DFT results

| Crystal | Symmetry | Method | Remark | Mixing energy relative to ScAlN₂ and GaAlN₂ in the R-3m structure [meV atom⁻¹] |
|---|---|---|---|---|
| Sc3GaAl4N8 | R-3m | PBEsol | doubtful: it includes the strain energy of another functional's geometry | 7.135 |
| Al₃GaSc₂N₆ | C2/m | PBE+D2 | doubtful: it includes the strain energy of another functional's geometry | 5.900 |
| Al₂GaScN₄ | P2/m | PBE | - | 10.97 |